Simulation summary

crystal & symmetry & theory & formation energy [eV/atom] \\
\hline
La4AuO4I3 & Amm2 & rev-vdW-DF2 & -2.74 \\
MoRh2Al2Ge3 & P-1 & r2SCAN meta-GGA & -0.44 \\
SrMgAsF & P4/nmm & r2SCAN meta-GGA & -2.30 \\
TaGeAs & P4/nmm & r2SCAN meta-GGA & -0.39 \\